Within r2SCAN, GaAl3N4 (Cm) (at 600 K) is found to have a 50% thermal conductivity accumulation frequency of 114 cm^-1 and a 90% thermal conductivity accumulation frequency of 333 cm^-1. MnCrO4 (Cmcm) was studied in r2SCAN+U, where its manganese phonon band centre equals 191 cm^-1, its chromium phonon band centre equals 441 cm^-1 and its oxygen phonon band centre equals 432 cm^-1.